Computed values

PET-MAD-S 1.6 (machine-learned potential) predicts that MoN2 (space group P-6m2) (at 5 GPa) has an average κL at 300 K of 214.9 W/mK, a κph(300 K) perpendicular to the c axis of 209.8 W/mK, a c-axis κ_lat at 300 K of 225.2 W/mK and an average lattice thermal conductivity of the isotopically pure crystal at 300 K of 298.6 W/mK.
GGA-PBEsol predicts that rhombohedral ordered Sr₀.₅Ca₀.₅O (space group R-3m, no. 166) (remark: doubtful) has an average κL at 300 K of 7.672 W/mK, a κph(300 K) perpendicular to the c axis of 7.727 W/mK, a c-axis κ_lat at 300 K of 7.561 W/mK and an average lattice thermal conductivity of the isotopically pure crystal at 300 K of 7.718 W/mK.